Calculated properties

formula & space group & case & functional & remark & result & measured \\
\hline
wurtzite AlSb & - & - & PBEsol0 & - & calculated VBM–CBM gap 2.29 eV & AlSb (F-43m): band gap = 1.58 eV (indirect) \\
orthorhombic B2PN & Amm2 & - & SCAN & - & calculated VBM–CBM gap 0.62 eV & - \\
monoclinic Sr2Ru3O8(110) slab & C2/m & 16.2 Å thick film & hybrid DFT (HSE06) & - & electron affinity (EA) 3.02 eV & - \\
orthorhombic In8PAs7 & Amm2 & indium-site iron (Fe_{In}) (site 3 of 5), 1/16 substitution & GW (G₀W₀@r2SCAN) & doubtful & calculated widest gap in the density of states around EF 0.538 eV; calculated HOMO-LUMO gap 0.288 eV & - \\
PtNiO2 & - & (11-20) slab, thickness: approx. 7 Å, indexing: ordered cell & hybrid DFT (HSE06) & not the ground state & magnetization M 0.25 Bohr magnetons per atom & - \\
tetragonal LaCrCl5F & I4mm & - & hybrid DFT (HSE06) & doubtful: the cell and its end members may not have kept one structure & E_mix (ref. LaCrF6 and LaCrCl6, both Fm-3m) 8.810 meV per atom & - \\
triclinic SnGe3Si12 & P1 & neutral germanium vacancy (V_{Ge}) (site 1 of 3), 48-atom simulation cell & DFT (PBEsol) & doubtful & net spin magnetisation per cell 0.136 μ_B; maximum local spin moment 0.018 μ_B & - \\
monoclinic RbO8(100) slab & C2/m & 10.5 Å thick film & DFT (r2SCAN) & - & density of states within about 0.2 eV of the Fermi energy 0.373 states/eV per atom & - \\